vdW-DF run on GaAlSe3 (Cm), (010) surface, 3.8 Å film finished: EA = 4.01 eV
GGA-PBEsol run on Pd2Si (Pnma), neutral Pd vacancy (4-fold site), 24-atom cell finished: N(E) within ~0.4 eV of EF = 0.206 states/eV per atom
r2SCAN+rVV10 run on BiSbS3 (Cm), sheet, 1 layer finished: cleaving energy = 0.24 J/m^2
GGA-PBE run on LiMnS2 (R-3m), (11-20) surface, 3.5 Å film (remark: not the ground state) finished: N(E) within ~0.2 eV of EF = 0.271 states/eV per atom, DOS spin polarization near EF = 99.95 %, largest local spin magnetic moment μ_spin = 3.509 μ_B
GGA-PBE run on Mo3CrN4 (molybdenum chromium nitride) (P-3m1, trigonal) (remark: doubtful) finished: a = 2.838 Å, cell length c = 11.06 Å, ρ = 8.518 g/cm3, average nearest-neighbor distance ⟨dNN⟩ = 2.128 Å, closest atom–atom distance = 2.081 Å
LDA run on CdBiS2Br(010) slab (C2/m, monoclinic), film 6.0 angstroms in thickness (remark: doubtful: it includes the strain energy of another functional's geometry) finished: E_surf = 0.66 J/m^2
GGA-PBE run on Mg2OsH6 (magnesium osmium hydride) (Fm-3m, cubic), Sc_Mg, site fraction 1/8 (remark: doubtful) finished: M_tot per cell = 0.332 μ_B, largest local spin magnetic moment μ_spin = 0.083 μ_B
optB88-vdW run on BAs (P63/mmc), sheet, 2 layers finished: EA = 4.70 eV